First-principles data

Compound & Case & Method & Remark & log10 uptake rate ratio (bare Si to Si3N4) at 400 °C & log10 uptake rate ratio (bare Si to Si3N4) at 500 °C & log10 uptake rate ratio (bare Si to Si3N4) at 600 °C \\
\hline
bare Si(100), with buckled dimers (p(2×2)) versus amorphous Si3N4 with 4.3 NH2 and 4.3 NH per nm² & initial uptake of GeCl4 with no inhibitor, under 10 Pa of precursor & transition-state theory on rev-vdW-DF2//r2SCAN+rVV10 (no better than guessing on published processes) & this method missed its lab check on sticking probabilities; first steps on ideal surfaces, not a film's selectivity; one patch of a glass that a learned potential made; the slab has a lower form; this approach missed its lab check on selectivity; uptake on bare Si may be too low & 2.0 & 1.9 & 1.9 \\